First-principles data

According to r2SCAN+rVV10, Li3Pd4Sc3Te14 (space group No. 156) has a density of 6.51 g cm⁻³, an energy above the convex hull of competing phases of 51 meV/atom, an E_coh per atom of 3.75 eV/atom and a N(E_F) of 0.30 per eV per atom. According to r2SCAN+rVV10, the (0001) surface of HoInS2 (space group R-3m) (against: TiO2) (remark: 4f levels left out) has a semilocal ionization energy of 4.33 eV and an E_vac − E_CBM (semilocal DFT) of 3.18 eV. According to r²SCAN, the (001) face of N12Na3Ta7 (space group No. 12) has a surface energy of 0.9 J m-2. At the r²SCAN level, MnCoOsAl (space group F-43m) shows a formation energy from the elements of -0.3 eV/atom. At the r2SCAN+rVV10 level, the (01-18) face of CaMgN4Sn2 (space group No. 166) shows a surface energy of 1.2 J m-2. According to r2SCAN+rVV10, the (130) face of BaSb2Te4 (space group No. 63) has a surface energy of 0.3 J m-2. At the r²SCAN level, the (110) face of Au6Mg9Ni (space group No. 221) (remark: on the Mg5NiAu2 side of (110), nearest to Ni) shows a r2SCAN activation energy for H2 dissociation from the gas phase of 0.08 eV and a r2SCAN transition-state energy for H2 dissociation of 0.08 eV. At the r²SCAN level, MnU4N8 (space group P-1) shows a density of 10.41 g cm⁻³, an energy above the convex hull of competing phases of 152 meV/atom, an E_coh per atom of 6.22 eV/atom and a N(E_F) of 0.39 per eV per atom. According to r2SCAN+rVV10, the (0001) face of Na2Ba4C12H7 (space group No. 187) has a surface energy of 0.4 J m-2. According to HSE06, As2Ga4O14Pb3 (space group No. 150) has a total magnetic moment per atom of 0.0 μB/atom. At the r²SCAN level, the (0001) face of Al3Au2Bi (space group No. 164) shows an electron work function of 4.0 eV. At the r²SCAN level, TaGeSi (space group P4/nmm) shows a V/N of 16 Å³/atom.